DFT results

We ran HSE06 on H_i near the SiO₂/4H-SiC(0001) and (000-1) interfaces (structure model 3) (0.1 Å into the amorphous SiO2 from interface 2, the C face, (000-1), of 4H-SiC against SiO2, bonded to 1 C at charge +1, bonded to 1 Si at charge -1) (remark: one site in one model; its depth differs with its charge) and found that its net spin moment (charge state -1) is 0.00 μB, its length of the H atom's shortest bond, to Si (charge state -1) is 1.500 Å and its intrinsic atomic orbital (IAO) charge of the H atom (charge state -1) is -0.22 e.